First-principles data

We ran MGGAC on the (100) surface plane of CaTi$_2$WO$_8$ (C2/m) (10.5 Å slab) and found that its calculated band-gap energy is 2.33 eV.
We ran r²SCAN on the (001) surface plane of CrAl (P4/nmm) (11.6 Å slab) and found that its E$_{vac}$ − E$_F$ is 3.35 eV.
When Si$_5$C$_7$ (Pmm2) is calculated with r²SCAN+SOC, the DOS near E$_F$ (about ±0.4 eV) is 0.109 states/eV per atom.
We ran MACE-MPA-0 (machine-learned potential) on Ba$_2$SrInGaSn$_2$ (P1) and found that its v$_t$ (polycrystal) is 1.707 km/s and its Debye temperature from elastic constants is 171.9 K.
When Hf substituting for Zr in ZrMn$_4$In (F$\bar{4}$3m) (sublattice concentration 1/4) is calculated with HSE12, the DOS near E$_F$ (about ±0.4 eV) is 0.335 states/eV per atom, the spin polarization near the Fermi level is -23.66 %, the total spin moment m$_s$ of the cell is 58.64 Bohr magnetons and the maximum spin magnetic moment on a single atom is 4.136 Bohr magnetons.
When a neutral Rb monovacancy (10-fold site) in Rb$_5$CoTeO$_2$ (P4/mmm) (36-atom host supercell) is calculated with r²SCAN, the total spin moment m$_s$ of the cell is 9 Bohr magnetons and the maximum spin magnetic moment on a single atom is 1.917 Bohr magnetons.
We ran HSE on the (001) surface plane of Sc$_3$Ga$_2$N$_5$ (Immm) (7.7 Å slab) and found that its ionization potential (IP) is 3.26 eV.
When N substituting for O (site 2 of 3) in GeS$_2$O$_8$ (C2/m) (sublattice concentration 1/24) is calculated with rVV10, the total spin moment m$_s$ of the cell is 1 Bohr magnetons and the maximum spin magnetic moment on a single atom is 0.496 Bohr magnetons.
We ran GGA-PBEsol on orthorhombic palladium monogermanide and found that its DOS near E$_F$ (about ±0.4 eV) is 0.279 states/eV per atom.
When V substituting for Au in L10 AuCu (P4/mmm) (1 in 16) is calculated with optPBE-vdW, the DOS near E$_F$ (about ±0.4 eV) is 0.360 states/eV per atom, the spin polarization near the Fermi level is 10.25 %, the total spin moment m$_s$ of the cell is 2.903 Bohr magnetons and the maximum spin magnetic moment on a single atom is 2.063 Bohr magnetons.
When Ta substituting for Sb (6-fold site) in Sb$_4$Te$_3$ (R$\bar{3}$m) (sublattice concentration 1/16) is calculated with r²SCAN, the total spin moment m$_s$ of the cell is 2.071 Bohr magnetons and the maximum spin magnetic moment on a single atom is 1.230 Bohr magnetons.
When Si substituting for As (site 6 of 6) in In$_2$Ga$_2$PAs$_3$ (Pm) (sublattice concentration 1/12) is calculated with r²SCAN (remark: doubtful), the substitution energy E$_{sub}$ is 1.60 eV.
We ran r²SCAN+SOC on Pd substituting for Ru in Nb4VRu (P4/mmm) (1 in 4) and found that its substitution energy E$_{sub}$ is 0.73 eV.
When the (010) surface plane of yttrium niobate (P2/c) (16.2 Å slab) is calculated with EV93, the electron affinity (EA) is 3.33 eV.
We ran SOGGA on MnPd5Bi (P4/mmm) and found that its DOS near E$_F$ (about ±0.4 eV) is 0.502 states/eV per atom, its spin polarization near the Fermi level is 22.45 % and its maximum spin magnetic moment on a single atom is 3.868 Bohr magnetons.
We ran HISS on LiVF6 (C2/m) and found that its calculated smallest direct gap is 5.828 eV.
We ran GGA-PBEsol on the (010) surface plane of TiNiSi-type MnNiGe (3.6 Å slab) (remark: doubtful: this method may have relaxed the cell to another structure than the given one) and found that its E$_{vac}$ − E$_F$ is 4.68 eV.
We ran GGA-PBEsol on Cu$_2$SiSSe$_2$ (Cmc2$_1$) and found that its v$_t$ (polycrystal) is 2.551 km/s and its Debye temperature from elastic constants is 317.6 K.
We ran HSE on a neutral Zn vacancy (site 3 of 3) in Mg3CdZn3O7 (Cm) (28-atom cell, from the pure elements) (remark: doubtful: it includes the strain energy of another functional's geometry) and found that its formation energy is 6.70 eV.
We ran HSE on SnSi$_3$C (Cm) and found that its DOS near E$_F$ (about ±0.4 eV) is 0.122 states/eV per atom.
When In$_2$Al$_3$P$_5$ (R3m) is calculated with r²SCAN, the direction-averaged hole mass m$_h$ (harmonic mean) is 0.342 m_e.
We ran GGA-PBEsol on Ti$_3$MoAl$_2$ (P$\bar{3}$m1) and found that its stiffness matrix element C33 is 275.5 GPa, its stiffness matrix element C44 is 67.03 GPa, its ν$_H$ is 0.294, its polycrystalline longitudinal sound velocity is 6.794 km/s, its v$_t$ (polycrystal) is 3.671 km/s and its Debye temperature from elastic constants is 487.9 K.
We ran GGA-PBEsol on the (100) surface plane of IrAsTe (Pmn2$_1$) (9.8 Å slab) and found that its γ$_{surf}$ is 1.49 J/m².
We ran r²SCAN on a neutral Ca monovacancy in CaNbPd$_6$ (P4/mmm) (32-atom host supercell) and found that its average outward movement of the atoms coordinating the defect site is -0.075 Å and its maximum atomic displacement in the host lattice is 0.174 Å.